{"formula": "tetragonal Br₂Cl₄Cs₂Sn(100) surface", "sg": "I4/mmm, No. 139", "case": "11.3 Å thick film", "xc": "r2SCAN meta-GGA", "ionization energy [eV]": 7.2}